compound  space group  system  functional  remark  result
ordered In<sub>0.25</sub>Al<sub>0.75</sub>Sb  Pmm2, no. 25  +0.8% uniaxial strain along [100]  r2SCAN meta-GGA  -  longest Al–neighbour distance in the first coordination sphere 2.699 Å; average transverse strain -0.202 %
α-Al<sub>4</sub>SiC<sub>4</sub>  -  +2.25% uniaxial strain along [11-20]  r2SCAN meta-GGA  doubtful: a label or description may not fit the structure that was computed  longest Al–neighbour distance in the first coordination sphere 2.177 Å
GaAl3N3P  Amm2  at 3 GPa  r2SCAN meta-GGA  -  longest Al–neighbour distance in the first coordination sphere 2.011 Å; relative volume change -1.824 %
Ga2AlB2N5  Imm2  at 4 GPa  r2SCAN+rVV10  -  longest Al–neighbour distance in the first coordination sphere 1.868 Å; relative volume change -1.518 %
AlB<sub>2</sub>PAs<sub>2</sub>  Imm2, no. 44  -  r2SCAN meta-GGA  -  longest Al–neighbour distance in the first coordination sphere 2.433 Å
ordered In<sub>0.25</sub>Ga<sub>0.5</sub>Al<sub>0.25</sub>Sb<sub>0.5</sub>As<sub>0.5</sub>  Cm, no. 8  -1% uniaxial strain along [001]  HSE06 hybrid DFT  -  longest Al–neighbour distance in the first coordination sphere 2.654 Å; average transverse strain 0.247 %
ordered Sc<sub>0.25</sub>In<sub>0.25</sub>Al<sub>0.5</sub>N  P2/m, no. 10  at 4 GPa  r2SCAN meta-GGA  -  longest Al–neighbour distance in the first coordination sphere 2.097 Å; relative volume change -1.661 %
Sc<sub>2</sub>Ru<sub>2</sub>Al  Immm, no. 71  +0.8% biaxial strain in the (001) plane  r2SCAN meta-GGA  -  longest Al–neighbour distance in the first coordination sphere 2.561 Å; out-of-plane strain ε<sub>⊥</sub> for the (001) orientation -0.753 %
Al6PAs5  C222  -1.5% biaxial strain in the (001) plane  r2SCAN meta-GGA  -  longest Al–neighbour distance in the first coordination sphere 2.445 Å; out-of-plane strain ε<sub>⊥</sub> for the (001) orientation 1.411 %
GaAl<sub>2</sub>P<sub>3</sub>  Imm2, no. 44  +3% biaxial strain in the (001) plane  DFT (PBEsol)  -  longest Al–neighbour distance in the first coordination sphere 2.392 Å; out-of-plane strain ε<sub>⊥</sub> for the (001) orientation -3.071 %
Al<sub>2</sub>BAs<sub>3</sub>  Imm2, no. 44  +0.5% biaxial strain in the (100) plane  DFT (PBEsol)  -  longest Al–neighbour distance in the first coordination sphere 2.471 Å; out-of-plane strain ε<sub>⊥</sub> for the (100) orientation -0.256 %
Ta3Mn3Ir3Al2Tl  Imm2  -  r2SCAN meta-GGA  -  longest Al–neighbour distance in the first coordination sphere 2.649 Å
AlGa2NAs2  Imm2  +1.5% uniaxial strain along [100]  r2SCAN meta-GGA  -  longest Al–neighbour distance in the first coordination sphere 2.037 Å; average transverse strain -0.404 %
Ga<sub>2</sub>Al<sub>3</sub>O<sub>8</sub>  C2/m, no. 12  +2% biaxial strain in the (010) plane  r2SCAN meta-GGA  -  longest Al–neighbour distance in the first coordination sphere 1.975 Å; out-of-plane strain ε<sub>⊥</sub> for the (010) orientation -1.169 %
Ni<sub>2</sub>Al  Cmc2<sub>1</sub>, no. 36  -  r2SCAN meta-GGA  -  longest Al–neighbour distance in the first coordination sphere 2.582 Å
theta-aluminium oxide  -  -1% uniaxial strain along [010]  r2SCAN meta-GGA  -  longest Al–neighbour distance in the first coordination sphere 1.987 Å; average transverse strain 0.219 %
Ga3AlAs2Sb2  Pmm2  -  HSE06 hybrid DFT  -  longest Al–neighbour distance in the first coordination sphere 2.630 Å
Al4AsSb3  Amm2  -  r2SCAN meta-GGA  -  longest Al–neighbour distance in the first coordination sphere 2.688 Å
ordered In<sub>0.2</sub>Al<sub>0.8</sub>P  Imm2, no. 44  -  r2SCAN meta-GGA  -  longest Al–neighbour distance in the first coordination sphere 2.390 Å
TiSi2-type RuAl<sub>2</sub>  -  -1.5% uniaxial strain along [010]  HSE06 hybrid DFT  -  longest Al–neighbour distance in the first coordination sphere 2.709 Å; average transverse strain 0.251 %
Mg<sub>3</sub>Hf<sub>2</sub>TiIr<sub>3</sub>Al<sub>3</sub>  Imm2, no. 44  -  r2SCAN meta-GGA  -  longest Al–neighbour distance in the first coordination sphere 3.213 Å
SrAl4O7  C2/c  -2% uniaxial strain along [010]  r2SCAN meta-GGA  -  longest Al–neighbour distance in the first coordination sphere 1.809 Å; average transverse strain 0.516 %
Ti<sub>5</sub>Al<sub>2</sub>  C2/m, no. 12  at 12 GPa  r2SCAN meta-GGA  -  longest Al–neighbour distance in the first coordination sphere 2.877 Å; relative volume change -8.336 %
Mn<sub>2</sub>Co<sub>3</sub>Al  Cmmm, no. 65  +1.5% biaxial strain in the (100) plane  r2SCAN meta-GGA  -  longest Al–neighbour distance in the first coordination sphere 2.898 Å; out-of-plane strain ε<sub>⊥</sub> for the (100) orientation -0.794 %